Computed values

With r2SCAN, we obtain for Na3H2F [C2/c, monoclinic] an electric field gradient Vzz at F of -0.105 ×10²¹ V/m² and a ηQ(F) of 0.66.